First-principles data

substitutional F on the O site in amorphous In-Ga-O (In:Ga = 1:2), site-averaged; DD-PBE0 (remark: a learned potential made the glass; not checked against measurements; some sites trap no further electrons; some of its traps are shallow in r2SCAN, and may ionise in a larger cell); (+/−) CTL below the CBM -0.10 eV
pseudomorphic Co film on Al(100); PBEsol (remark: the same calculation in r2SCAN+rVV10 missed its lab check on wetting); energy change per atom on transferring metal from its unstrained bulk to monolayer 3 0.07 eV